Simulation summary

r2SCAN+rVV10 gives C10H8N4S [#154] a m* of holes parallel to the (001) plane of 22 m_e and a hole eff. mass (c direction) of 27 m_e. r2SCAN predicts that Cu2GaSe2S [#9] has an elastic constant C44 of 19.6 GPa, an elastic constant C55 of 24.8 GPa, an elastic constant C66 of 31.3 GPa, an elastic constant C15 of 11.4 GPa, an elastic constant C25 of -11.0 GPa and an elastic constant C35 of 0.8 GPa. r2SCAN+rVV10 predicts that Rb2HfBr4Cl2 [#12] has a minimum Hf–Cl interatomic distance of 2.44 Å, a minimum Hf–Br interatomic distance of 2.62 Å and a minimum Rb–Cl interatomic distance of 3.40 Å. r2SCAN+U gives K4NiF6 (potassium nickel fluoride) [#167] a magnetisation μ0M of 0.13 T.